{"compound": "4H-silicon carbide", "system": "substitutional manganese on the silicon site, 4H polytype, quasi-cubic (k) Si site, charge +1, 2 unpaired electrons, no free-carrier scattering, averaged over directions", "method": "HSE06 (partly with r²SCAN force constants) + T-matrix and Boltzmann transport", "remark": "the same calculation in r2SCAN missed its lab check on dopants that give free carriers; the defect's scattering is probably a little low; leaves out scattering by the defect's spin or reorientation; from a small supercell, whose images affect the defect strongly", "κ_lat(300 K) at a defect concentration of 1×10¹⁷ cm⁻³ [W/(m·K)]": 471, "lattice thermal conductivity (LTC) with 1 × 10^18 defects/cm^3 at T = 300 K [W/(m·K)]": 462, "lattice heat conductivity for 1 × 10¹⁹ defects per cubic centimeter at 300 K [W/(m·K)]": 401, "κ_latt(300 K) at a defect concentration of 1×10²⁰ cm⁻³ [W/(m·K)]": 245, "phonon thermal conductivity at 300 K and a defect density of 1 × 10²¹ cm⁻³ [W/(m·K)]": 109}
{"compound": "diamond cubic silicon", "system": "substitutional tin, neutral", "method": "r²SCAN + T-matrix and Boltzmann transport", "remark": "this method missed its lab check", "κ_lat(300 K) at a defect concentration of 1×10¹⁷ cm⁻³ [W/(m·K)]": 164, "lattice thermal conductivity (LTC) with 1 × 10^18 defects/cm^3 at T = 300 K [W/(m·K)]": 158, "lattice heat conductivity for 1 × 10¹⁹ defects per cubic centimeter at 300 K [W/(m·K)]": 133, "κ_latt(300 K) at a defect concentration of 1×10²⁰ cm⁻³ [W/(m·K)]": 75.4, "phonon thermal conductivity at 300 K and a defect density of 1 × 10²¹ cm⁻³ [W/(m·K)]": 25.7}
{"compound": "alpha-Al2O3", "space_group": "R-3c", "system": "Sb on Al's site, neutral, 1e20 defects/cm³, averaged over directions", "method": "HSE06 (partly with r²SCAN force constants) + T-matrix and Boltzmann transport", "remark": "the same calculation in r2SCAN missed its lab check; may not be converged in the phonon mesh", "κ_lat at 300 K with boundary scattering (L = 20 nm) [W/(m·K)]": 10.2, "κ_lat at 300 K with boundary scattering (L = 100 nm) [W/(m·K)]": 15.1, "κ_lat at 300 K with boundary scattering (L = 1000 nm) [W/(m·K)]": 21.1}
{"compound": "ZnInGaO4", "space_group": "R3m", "system": "P on O's site, ordered model, (3 Ga + 1 Zn)-coordinated O site, charge -1, no free-carrier scattering, 1e20 defects/cm³, averaged over directions", "method": "r²SCAN + T-matrix and Boltzmann transport", "remark": "this method missed its lab check on dopants that give free carriers; the real, disordered material conducts heat much less well", "κ_lat at 300 K with the defects modeled as pure mass disorder [W/(m·K)]": 24.6}
{"compound": "C", "space_group": "Fd-3m", "system": "interstitial As, charge +2, 1 unpaired electron, no free-carrier scattering, 1e20 defects/cm³", "method": "PBEsol (partly with r²SCAN force constants) + T-matrix and Boltzmann transport", "remark": "the same calculation in r2SCAN missed its lab check on dopants that give free carriers; leaves out scattering by the defect's spin or reorientation; from a small supercell, whose images affect the defect strongly", "lattice thermal conductivity κL at 300 K with the defect modeled as a massless force-constant perturbation [W/(m·K)]": 555}
{"compound": "zinc blende aluminum phosphide", "system": "substitutional boron on the phosphorus site, charge -2, no free-carrier scattering, 1e20 defects/cm³", "method": "HSE06 (partly with r²SCAN force constants) + T-matrix and Boltzmann transport", "remark": "the same calculation in r2SCAN missed its lab check on dopants that give free carriers; the defect's scattering is probably a little low", "κ_lat at 300 K with boundary scattering (L = 20 nm) [W/(m·K)]": 12.4, "κ_lat at 300 K with boundary scattering (L = 100 nm) [W/(m·K)]": 28.7, "κ_lat at 300 K with boundary scattering (L = 1000 nm) [W/(m·K)]": 55.8}
{"compound": "α-gallium oxide", "system": "substitutional tin on the gallium site, charge +1, no free-carrier scattering, 1e20 defects/cm³", "method": "r²SCAN + T-matrix and Boltzmann transport", "remark": "this method missed its lab check on dopants that give free carriers; the defect's scattering is probably a little low", "phonon thermal conductivity normal to the c-axis at 300 K [W/(m·K)]": 15.4, "κL ∥ c at 300 K [W/(m·K)]": 16.3}
{"compound": "c-boron nitride", "system": "oxygen interstitial, neutral, 1e20 defects/cm³", "method": "HSE06 (partly with r²SCAN force constants) + T-matrix and Boltzmann transport", "remark": "the same calculation in r2SCAN missed its lab check; from a small supercell, whose images affect the defect strongly", "lattice thermal conductivity κL at 300 K with the defect modeled as a massless force-constant perturbation [W/(m·K)]": 518}
{"compound": "zinc blende Ge0.5Si0.5", "system": "substitutional boron on the silicon site, ordered model, charge -1, no free-carrier scattering", "method": "HSE06 (partly with r²SCAN force constants) + T-matrix and Boltzmann transport", "remark": "the same calculation in r2SCAN missed its lab check on dopants that give free carriers; the real, disordered material conducts heat much less well", "κ_lat(300 K) at a defect concentration of 1×10¹⁷ cm⁻³ [W/(m·K)]": 133, "lattice thermal conductivity (LTC) with 1 × 10^18 defects/cm^3 at T = 300 K [W/(m·K)]": 132, "lattice heat conductivity for 1 × 10¹⁹ defects per cubic centimeter at 300 K [W/(m·K)]": 128, "κ_latt(300 K) at a defect concentration of 1×10²⁰ cm⁻³ [W/(m·K)]": 105, "phonon thermal conductivity at 300 K and a defect density of 1 × 10²¹ cm⁻³ [W/(m·K)]": 59.1}
{"compound": "rutile germanium dioxide", "space_group": "P4_2/mnm, no. 136", "system": "O vacancy, charge +2, no free-carrier scattering, averaged over directions", "method": "r²SCAN + T-matrix and Boltzmann transport", "remark": "this method missed its lab check on dopants that give free carriers; the defect's scattering is probably a little low; a lower structure may have been missed; this charge state may not be the stable one", "κ_lat(300 K) at a defect concentration of 1×10¹⁷ cm⁻³ [W/(m·K)]": 53.5, "lattice thermal conductivity (LTC) with 1 × 10^18 defects/cm^3 at T = 300 K [W/(m·K)]": 53.3, "lattice heat conductivity for 1 × 10¹⁹ defects per cubic centimeter at 300 K [W/(m·K)]": 51.9, "κ_latt(300 K) at a defect concentration of 1×10²⁰ cm⁻³ [W/(m·K)]": 42.2, "phonon thermal conductivity at 300 K and a defect density of 1 × 10²¹ cm⁻³ [W/(m·K)]": 21.3}
{"compound": "zinc-blende GaSb", "space_group": "F-43m", "system": "Si on Sb's site, charge -1, no free-carrier scattering, 1e20 defects/cm³", "method": "PBEsol (partly with r²SCAN force constants) + T-matrix and Boltzmann transport", "remark": "the same calculation in r2SCAN missed its lab check on dopants that give free carriers; the defect's scattering is probably a little low; the host's gap nearly or wholly closes in this functional", "κL (300 K, defect IFC perturbation only) [W/(m·K)]": 27.4}
{"compound": "rock salt magnesium oxide", "system": "iron interstitial, charge +2, 4 unpaired electrons, no free-carrier scattering", "method": "HSE06 (partly with r²SCAN force constants) + T-matrix and Boltzmann transport", "remark": "the same calculation in r2SCAN missed its lab check on dopants that give free carriers; the defect's scattering is probably a little low; leaves out scattering by the defect's spin or reorientation", "κ_lat(300 K) at a defect concentration of 1×10¹⁷ cm⁻³ [W/(m·K)]": 54.8, "lattice thermal conductivity (LTC) with 1 × 10^18 defects/cm^3 at T = 300 K [W/(m·K)]": 54.3, "lattice heat conductivity for 1 × 10¹⁹ defects per cubic centimeter at 300 K [W/(m·K)]": 50.1, "κ_latt(300 K) at a defect concentration of 1×10²⁰ cm⁻³ [W/(m·K)]": 31.3, "phonon thermal conductivity at 300 K and a defect density of 1 × 10²¹ cm⁻³ [W/(m·K)]": 10.3}
{"compound": "AlSb", "space_group": "F-43m", "system": "interstitial O, charge -2, no free-carrier scattering", "method": "PBEsol (partly with r²SCAN force constants) + T-matrix and Boltzmann transport", "remark": "the same calculation in r2SCAN missed its lab check on dopants that give free carriers; the defect's scattering is probably a little low", "κ_lat(300 K) at a defect concentration of 1×10¹⁷ cm⁻³ [W/(m·K)]": 40.6, "lattice thermal conductivity (LTC) with 1 × 10^18 defects/cm^3 at T = 300 K [W/(m·K)]": 39.6, "lattice heat conductivity for 1 × 10¹⁹ defects per cubic centimeter at 300 K [W/(m·K)]": 32.7, "κ_latt(300 K) at a defect concentration of 1×10²⁰ cm⁻³ [W/(m·K)]": 16.5, "phonon thermal conductivity at 300 K and a defect density of 1 × 10²¹ cm⁻³ [W/(m·K)]": 6.30}
{"compound": "wurtzite GaN", "space_group": "P63mc", "system": "Bi on Ga's site, neutral, averaged over directions", "method": "PBEsol (partly with r²SCAN force constants) + T-matrix and Boltzmann transport", "remark": "the same calculation in r2SCAN missed its lab check", "κ_lat(300 K) at a defect concentration of 1×10¹⁷ cm⁻³ [W/(m·K)]": 222, "lattice thermal conductivity (LTC) with 1 × 10^18 defects/cm^3 at T = 300 K [W/(m·K)]": 208, "lattice heat conductivity for 1 × 10¹⁹ defects per cubic centimeter at 300 K [W/(m·K)]": 162, "κ_latt(300 K) at a defect concentration of 1×10²⁰ cm⁻³ [W/(m·K)]": 77.2}
{"compound": "beta-silicon nitride", "space_group": "P6_3/m, no. 176", "system": "substitutional arsenic on the nitrogen site, 6h N site, charge +2, As relaxed off the site, like an interstitial beside a vacancy, no free-carrier scattering, 1e20 defects/cm³", "method": "HSE06 (partly with r²SCAN force constants) + T-matrix and Boltzmann transport", "remark": "the same calculation in r2SCAN missed its lab check on dopants that give free carriers; the defect's scattering is probably a little low; this method makes the pure crystal's conductivity far too high", "phonon thermal conductivity normal to the c-axis at 300 K [W/(m·K)]": 50.0, "κL ∥ c at 300 K [W/(m·K)]": 80.3}
{"compound": "wurtzite aluminum nitride", "system": "substitutional arsenic on the nitrogen site, neutral, 1e20 defects/cm³", "method": "PBEsol (partly with r²SCAN force constants) + T-matrix and Boltzmann transport", "remark": "the same calculation in r2SCAN missed its lab check", "phonon thermal conductivity normal to the c-axis at 300 K [W/(m·K)]": 120, "κL ∥ c at 300 K [W/(m·K)]": 119}
{"compound": "cubic indium arsenide", "space_group": "F-43m, no. 216", "system": "substitutional zirconium on the indium site, charge +1, no free-carrier scattering, 1e20 defects/cm³", "method": "HSE06 (partly with r²SCAN force constants) + T-matrix and Boltzmann transport", "remark": "the same calculation in r2SCAN missed its lab check on dopants that give free carriers; the defect's scattering is probably a little low", "κ_lat at 300 K with boundary scattering (L = 20 nm) [W/(m·K)]": 2.92, "κ_lat at 300 K with boundary scattering (L = 100 nm) [W/(m·K)]": 5.99, "κ_lat at 300 K with boundary scattering (L = 1000 nm) [W/(m·K)]": 11.2}
{"compound": "cubic indium phosphide", "space_group": "F-43m, no. 216", "system": "substitutional antimony on the indium site, charge +1, 1 unpaired electron, no free-carrier scattering, 1e20 defects/cm³", "method": "HSE06 (partly with r²SCAN force constants) + T-matrix and Boltzmann transport", "remark": "the same calculation in r2SCAN missed its lab check on dopants that give free carriers; leaves out scattering by the defect's spin or reorientation; from a small supercell, whose images affect the defect strongly", "κ_lat at 300 K with the defects modeled as pure mass disorder [W/(m·K)]": 70.6}
{"compound": "m-hafnium oxide", "system": "substitutional aluminum on the hafnium site, charge -1, no free-carrier scattering, 1e20 defects/cm³, axes a < b < c", "method": "PBEsol (partly with r²SCAN force constants) + T-matrix and Boltzmann transport", "remark": "the same calculation in r2SCAN missed its lab check on dopants that give free carriers; the defect's scattering is probably a little low; the host's anharmonic force constants fit less well than usual", "κph (∥ a, 300 K) [W/(m·K)]": 11.1, "lattice thermal conductivity along the b axis at 300 K [W/(m·K)]": 12.7, "lattice thermal conductivity perpendicular to the ab plane at 300 K [W/(m·K)]": 9.74}
{"compound": "zinc-blende GaP", "space_group": "F-43m", "system": "vacancy on P's site, charge +3, no free-carrier scattering", "method": "r²SCAN + T-matrix and Boltzmann transport", "remark": "this method missed its lab check on dopants that give free carriers; the defect's scattering is probably a little low; a lower structure may have been missed; this charge state may not be the stable one", "κ_lat(300 K) at a defect concentration of 1×10¹⁷ cm⁻³ [W/(m·K)]": 103, "lattice thermal conductivity (LTC) with 1 × 10^18 defects/cm^3 at T = 300 K [W/(m·K)]": 94.4, "lattice heat conductivity for 1 × 10¹⁹ defects per cubic centimeter at 300 K [W/(m·K)]": 61.9, "κ_latt(300 K) at a defect concentration of 1×10²⁰ cm⁻³ [W/(m·K)]": 27.5, "phonon thermal conductivity at 300 K and a defect density of 1 × 10²¹ cm⁻³ [W/(m·K)]": 9.74}
{"compound": "zinc-blende GaAs", "space_group": "F-43m", "system": "P on As's site, neutral, 1e20 defects/cm³", "method": "r²SCAN + T-matrix and Boltzmann transport", "remark": "this method missed its lab check", "κ_lat at 300 K with the defects modeled as pure mass disorder [W/(m·K)]": 38.5, "κL (300 K, defect IFC perturbation only) [W/(m·K)]": 41.6}